Calculated properties

Within DFT (LDA), SnSi11 (C2) is found to have a formation energy of 0.04 eV/atom.

Ba2MnIr4Ge4 (Cmcm) was studied in DFT-PBE, where its formation energy equals -0.49 eV/atom.